DFT results

When Ruddlesden-Popper Ca3Ru2O7 (evaluated at temperature T = 600 K) is calculated with r2SCAN meta-GGA, the third-order force as a percentage of the second-order force for classical thermal displacements is 24, the four-phonon percentage of the total scattering rate of heat-carrying phonons is 13 and the percentage of lattice thermal conductivity from wave-like tunnelling is 26. We ran r2SCAN meta-GGA on UNCl (space group P4/nmm) (evaluated at temperature T = 300 K) and found that its third-order force as a percentage of the second-order force for classical thermal displacements is 12, its four-phonon percentage of the total scattering rate of heat-carrying phonons is 7 and its percentage of lattice thermal conductivity from wave-like tunnelling is 2. When SnS2 (space group Fd-3m) (evaluated at temperature T = 300 K) is calculated with r2SCAN meta-GGA, the third-order force as a percentage of the second-order force for classical thermal displacements is 16, the four-phonon percentage of the total scattering rate of heat-carrying phonons is 4 and the percentage of lattice thermal conductivity from wave-like tunnelling is 5. We ran r2SCAN+rVV10 on Ba2GeSe4 (space group Ama2) (evaluated at temperature T = 300 K) and found that its third-order force as a percentage of the second-order force for classical thermal displacements is 21, its four-phonon percentage of the total scattering rate of heat-carrying phonons is 13 and its percentage of lattice thermal conductivity from wave-like tunnelling is 24. We ran r2SCAN+rVV10 on Ca5MgTe6 (space group C2/m) (evaluated at temperature T = 300 K) and found that its third-order force as a percentage of the second-order force for classical thermal displacements is 21 and its four-phonon percentage of the total scattering rate of heat-carrying phonons is 14. When MgCoPdO4 (space group Imma) (evaluated at temperature T = 600 K) is calculated with r2SCAN+U, the third-order force as a percentage of the second-order force for classical thermal displacements is 22, the four-phonon percentage of the total scattering rate of heat-carrying phonons is 7 and the percentage of lattice thermal conductivity from wave-like tunnelling is 5. When TlTmSe2 (space group R-3m) (evaluated at temperature T = 600 K) is calculated with r2SCAN+rVV10, the third-order force as a percentage of the second-order force for classical thermal displacements is 29, the four-phonon percentage of the total scattering rate of heat-carrying phonons is 31 and the percentage of lattice thermal conductivity from wave-like tunnelling is 14. When B2SO6 (space group Ibam) (at 600 K) is calculated with r2SCAN meta-GGA, the third-order force as a percentage of the second-order force for classical thermal displacements is 17, the four-phonon percentage of the total scattering rate of heat-carrying phonons is 25 and the percentage of lattice thermal conductivity from wave-like tunnelling is 26.